Y3Ni2Zn in No. 123 was studied in r2SCAN, where its density of states within about 0.4 eV of the Fermi energy equals 0.639 states/eV per atom.

SrZn4Si3 in No. 123 was studied in PBEsol, where its density of states within about 0.4 eV of the Fermi energy equals 0.223 states/eV per atom.

A neutral Al-on-Pt antisite defect in Ru2Pt2NiAl5 in No. 123 (40 atoms per supercell) was studied in PBEsol, where its density of states within about 0.4 eV of the Fermi energy equals 0.397 states/eV per atom.

A neutral vacant Ti site in HfTiP in No. 157 (27 atoms per supercell) was studied in HSE06, where its density of states within about 0.4 eV of the Fermi energy equals 0.368 states/eV per atom.

Within r2SCAN, a neutral vacant Ag site (site 3 of 4) in Ag9Zn2Al in No. 123 (24 atoms per supercell) is found to have a density of states within about 0.4 eV of the Fermi energy of 0.282 states/eV per atom.

MnAgIn2Te4 in I-42m was studied in PBEsol, where its density of states within about 0.4 eV of the Fermi energy equals 0.317 states/eV per atom, its DOS spin polarization near EF equals -64.11 % and its largest local magnetic moment (spin contribution) equals 3.914 μ_B.

Within vdW-DF-C09, In in I4/mmm is found to have a density of states within about 0.4 eV of the Fermi energy of 0.408 states/eV per atom.

Within PBEsol, Ni substituting for Pd (site 2 of 5) in MnPd11 in Immm (1 in 33) (remark: not the ground state) is found to have a density of states within about 0.4 eV of the Fermi energy of 1.436 states/eV per atom, a DOS spin polarization near EF of 3.10 %, a total magnetic moment per cell of 17.47 μ_B and a largest local magnetic moment (spin contribution) of 3.893 μ_B.

Within r2SCAN, a neutral Zr-on-Al antisite (next to 5 Al, 8 Cu and 1 Zr) in ZrCu7Al5 in Cm (26-atom cell) is found to have a density of states within about 0.4 eV of the Fermi energy of 0.325 states/eV per atom.

An O substitutional on C (site 3 of 7) in V2Ta3Nb2C7 in No. 160 (dopant: O, 4.76%) was studied in HSE06, where its density of states within about 0.4 eV of the Fermi energy equals 0.282 states/eV per atom.

Within r²SCAN+rVV10, a neutral vacant Pt site (5-fold site) in Y2CrPt3Si4 in No. 115 (30 atoms per supercell) is found to have a density of states within about 0.4 eV of the Fermi energy of 0.347 states/eV per atom, a DOS spin polarization near EF of -2.07 %, a total magnetic moment per cell of 8.206 μ_B and a largest local magnetic moment (spin contribution) of 2.860 μ_B.

Within HSE06, a neutral Ga-on-Hf antisite (site 1 of 2) in Hf2GaN in R3m (28-atom cell) is found to have a density of states within about 0.4 eV of the Fermi energy of 0.280 states/eV per atom.

Ag substituting for Ta in TaB in Cmcm (1 in 14) was studied in mBEEF, where its density of states within about 0.4 eV of the Fermi energy equals 0.249 states/eV per atom.

Within r2SCAN, CrGa4 in No. 229 is found to have a density of states within about 0.4 eV of the Fermi energy of 0.211 states/eV per atom.

Within r²SCAN+SOC, a neutral Ti-on-Ru antisite (next to 8 Ru and 4 Ti) in TiNbRu6 in P4/mmm (32-atom cell) is found to have a density of states within about 0.4 eV of the Fermi energy of 1.083 states/eV per atom.

Within r2SCAN, Ni3In in P63/mmc is found to have a density of states within about 0.4 eV of the Fermi energy of 0.854 states/eV per atom and a largest local magnetic moment (spin contribution) of 0.267 μ_B.

Within HSE06, TaMo15 in No. 221 is found to have a density of states within about 0.4 eV of the Fermi energy of 0.428 states/eV per atom.

A Mn substitutional on Cr in Ta3Nb2CrC6 in No. 156 (sublattice concentration 1/4) was studied in PBEsol, where its density of states within about 0.4 eV of the Fermi energy equals 0.379 states/eV per atom, its DOS spin polarization near EF equals 8.32 %, its total magnetic moment per cell equals 6.638 μ_B and its largest local magnetic moment (spin contribution) equals 1.840 μ_B.

A neutral Mn-on-Pd antisite (next to 2 Fe, 2 Mn, 6 Ni and 2 Pd) in Mn2FePd3Ni6 in Amm2 (24-atom cell) was studied in r2SCAN, where its density of states within about 0.4 eV of the Fermi energy equals 0.510 states/eV per atom, its DOS spin polarization near EF equals -40.89 %, its total magnetic moment per cell equals 35.33 μ_B and its largest local magnetic moment (spin contribution) equals 3.868 μ_B.

Within PBEsol, an Al substitutional on Mg in MgV2O4 in No. 74 (sublattice concentration 1/4) is found to have a density of states within about 0.4 eV of the Fermi energy of 0.460 states/eV per atom, a DOS spin polarization near EF of 81.68 %, a total magnetic moment per cell of 16.97 μ_B and a largest local magnetic moment (spin contribution) of 1.769 μ_B.

An As substitutional on Sb in Au5AgSb in No. 123 (sublattice concentration 1/4) was studied in r2SCAN, where its density of states within about 0.4 eV of the Fermi energy equals 0.355 states/eV per atom.

LaPd2Al4Si in No. 129 was studied in r²SCAN+D3(BJ)-ATM, where its density of states within about 0.4 eV of the Fermi energy equals 0.330 states/eV per atom.

A Hf substitutional on Ga in FeCo2Ga in No. 225 (dopant: Hf, 12.5%) was studied in PBEsol, where its density of states within about 0.4 eV of the Fermi energy equals 0.554 states/eV per atom, its DOS spin polarization near EF equals -19.90 %, its total magnetic moment per cell equals 40.52 μ_B and its largest local magnetic moment (spin contribution) equals 2.781 μ_B.

Ba3Fe2InO9 in No. 164 was studied in PBEsol, where its density of states within about 0.4 eV of the Fermi energy equals 0.246 states/eV per atom, its DOS spin polarization near EF equals -9.85 % and its largest local magnetic moment (spin contribution) equals 2.645 μ_B.

Within LDA+SOC, a neutral vacant Au site in ScPtAu in No. 107 (27 atoms per supercell) is found to have a density of states within about 0.4 eV of the Fermi energy of 0.513 states/eV per atom.

Within r2SCAN, a neutral Ta vacancy in TaRhZn2 in P4mm (32-atom cell) is found to have a density of states within about 0.4 eV of the Fermi energy of 0.443 states/eV per atom.

Cu6ZnGa in P-6m2 was studied in r²SCAN+SOC, where its density of states within about 0.4 eV of the Fermi energy equals 0.284 states/eV per atom.

Within MS-B86bl, a Ru substitutional on Fe in D019 Fe3Ge (sublattice concentration 1/18) is found to have a density of states within about 0.4 eV of the Fermi energy of 0.586 states/eV per atom, a DOS spin polarization near EF of -15.63 %, a total magnetic moment per cell of 38.53 μ_B and a largest local magnetic moment (spin contribution) of 2.332 μ_B.

Within HSE06, a Mo substitutional on Hf (next to 3 C and 3 N) in Hf2ZrC2N in No. 156 (sublattice concentration 1/8) is found to have a density of states within about 0.4 eV of the Fermi energy of 0.205 states/eV per atom.

A Pb substitutional on Zr (site 3 of 3) in ZrNbCN in No. 156 (sublattice concentration 1/12) was studied in HSE06, where its density of states within about 0.4 eV of the Fermi energy equals 0.208 states/eV per atom.

Within HSE06, a Bi substitutional on Si (next to 1 Co, 7 Sc and 1 Si) in Sc2CoSi2 in No. 12 (dopant: Bi, 25%) is found to have a density of states within about 0.4 eV of the Fermi energy of 0.403 states/eV per atom.

Within HSEsol, a neutral Rh-on-Pt antisite in Sc2Rh4Pt2B in I4/mmm (36-atom cell) is found to have a density of states within about 0.4 eV of the Fermi energy of 0.521 states/eV per atom.